Simulation summary

LDA gives Cd5OSe4 (I-4m2, No. 119) a harmonic mean of the directional hole effective masses of 0.110 m0, a GH of 14.44 GPa, a Young's modulus (Voigt–Reuss–Hill average) of 40.49 GPa, a stiffness matrix element C11 of 102.7 GPa and a stiffness matrix element C12 of 56.72 GPa.

PBEsol predicts that sodium lithium tin oxide (Na2Li2SnO4) (C2/m, No. 12) (remark: doubtful) has a harmonic mean of the directional hole effective masses of 1.642 m0.

PBEsol gives Al3GaO4 (C2) a harmonic mean of the directional hole effective masses of 1.060 m0, a GH of 55.43 GPa, a Young's modulus (Voigt–Reuss–Hill average) of 140.3 GPa, a maximum zone-centre vibrational frequency of the computational cell of 702.6 cm-1, an energy relative to the composition-weighted average of GaO and AlO in their Immm forms of -27.96 meV per atom and a Poisson's ratio from the Hill-averaged bulk and shear moduli of 0.265.

PBEsol gives Ca3PBr3 (Pm-3m, No. 221) a harmonic mean of the directional hole effective masses of 0.377 m0, a GH of 25.77 GPa, a Young's modulus (Voigt–Reuss–Hill average) of 63.67 GPa, a stiffness matrix element C11 of 95.33 GPa and a stiffness matrix element C12 of 12.45 GPa.

rSCAN predicts that beryllium silver bromide (BeAg2Br4) (I-42m, No. 121) has a harmonic mean of the directional hole effective masses of 0.985 m0.

r2SCAN+SOC gives YTlGeBr6 (P312, No. 149) a harmonic mean of the directional hole effective masses of 2.777 m0.

r2SCAN predicts that Cs2KOI (P4/mmm, No. 123) (remark: doubtful) has a harmonic mean of the directional hole effective masses of 1.029 m0.

PBEsol predicts that TlSbF6 (C2/m) (remark: doubtful) has a harmonic mean of the directional hole effective masses of 1.721 m0.

r2SCAN+D3(BJ) predicts that zirconium tin sulfide (Zr2Sn3S10) (P-3m1, No. 164) has a harmonic mean of the directional hole effective masses of 0.988 m0.

r2SCAN predicts that beryllium cadmium selenide (BeCdSe2) (I-42d, No. 122) has a harmonic mean of the directional hole effective masses of 0.410 m0.

HSE06 gives intermetallic ScRhZn3Cd (R3m, No. 160) a harmonic mean of the directional hole effective masses of 0.137 m0.

r2SCAN+SOC predicts that Sr4SeTe3 (Cmmm, No. 65) has a harmonic mean of the directional hole effective masses of 0.393 m0.

PBEsol gives BeInAlSe2S2 (C2) a harmonic mean of the directional hole effective masses of 0.500 m0, a GH of 26.94 GPa, a Young's modulus (Voigt–Reuss–Hill average) of 68.06 GPa, a maximum zone-centre vibrational frequency of the computational cell of 536.0 cm-1, an energy relative to the composition-weighted average of BeInAlSe4 and BeInAlS4 in their I-4 forms of 4.104 meV per atom and a Poisson's ratio from the Hill-averaged bulk and shear moduli of 0.263.

r2SCAN gives Ta3Mn3Ir3Al2Tl (Imm2) a harmonic mean of the directional hole effective masses of 0.393 m0, a maximum zone-centre vibrational frequency of the computational cell of 325.8 cm-1 and an energy relative to the composition-weighted average of TaMnIrAl and TaMnIrTl in their F-43m forms of 7.400 meV per atom.

PBEsol+D3(BJ) gives GeSe2O8 (C2/m, No. 12) a harmonic mean of the directional hole effective masses of 3.780 m0.

HSE12s gives Li2CdGeSe2Te2 (Fmm2) (remark: doubtful) a harmonic mean of the directional hole effective masses of 0.689 m0.

r2SCAN+D3(BJ)-ATM predicts that BaCaOS (P6_3mc, No. 186) (remark: doubtful) has a harmonic mean of the directional hole effective masses of 2.927 m0.

r2SCAN predicts that calcium aluminum sulfide (CaAl2S4) (I422, No. 97) has a harmonic mean of the directional hole effective masses of 1.146 m0.

r2SCAN+D3(BJ) predicts that aluminum niobium oxide (AlNbO4) (Cmmm, No. 65) has a harmonic mean of the directional hole effective masses of 1.634 m0 and an energy relative to the I-4m2 phase of -29.68 meV per atom.

r2SCAN gives beryllium cadmium selenide (BeCd4Se5) (R3m, No. 160) a harmonic mean of the directional hole effective masses of 0.302 m0.

PBEsol gives CaAl2C2 (P-3m1) a harmonic mean of the directional hole effective masses of 0.468 m0, a GH of 112.2 GPa, a Young's modulus (Voigt–Reuss–Hill average) of 261.7 GPa, a stiffness matrix element C11 of 305.3 GPa and a stiffness matrix element C12 of 64.93 GPa.

r2SCAN-L gives rubidium potassium sodium phosphide (RbK3Na2P2) (P3m1, No. 156) a harmonic mean of the directional hole effective masses of 1.114 m0.

LDA gives LiScAuIn (F-43m) a harmonic mean of the directional hole effective masses of 0.386 m0.

PBEsol gives magnesium cadmium mercury selenide (MgCdHgSe3) (P-4m2, No. 115) a harmonic mean of the directional hole effective masses of 0.174 m0, a GH of 14.78 GPa, a Young's modulus (Voigt–Reuss–Hill average) of 40.36 GPa, a stiffness matrix element C11 of 75.93 GPa and a stiffness matrix element C12 of 31.74 GPa.

TM predicts that K2CaZnSTe2 (Cm) has a harmonic mean of the directional hole effective masses of 0.772 m0.

r2SCAN+D4 gives strontium gold oxide (SrAu2O2) (I4_1/amd, No. 141) a harmonic mean of the directional hole effective masses of 0.342 m0.

PBEsol predicts that Ga3AlP3Sb (Amm2) has a harmonic mean of the directional hole effective masses of 0.160 m0, a GH of 43.81 GPa, a Young's modulus (Voigt–Reuss–Hill average) of 109.9 GPa, a Poisson's ratio from the Hill-averaged bulk and shear moduli of 0.254 and a Vickers hardness (empirical model) of 6.615 GPa.

LDA predicts that Pb2HgSSe2 (P3m1) has a harmonic mean of the directional hole effective masses of 0.543 m0.

PBEsol gives Ca3Ga3Ge2SbO14 (P321, No. 150) (remark: doubtful) a harmonic mean of the directional hole effective masses of 4.419 m0.

TASK gives AuSbF6 (R-3, No. 148) (remark: doubtful) a harmonic mean of the directional hole effective masses of 5.261 m0.

BEEF-vdW predicts that ZrPt2S2Se4 (C2/m, No. 12) has a harmonic mean of the directional hole effective masses of 0.533 m0.

HISS gives perovskite YGaO3 (Pnma, No. 62) a harmonic mean of the directional hole effective masses of 1.305 m0.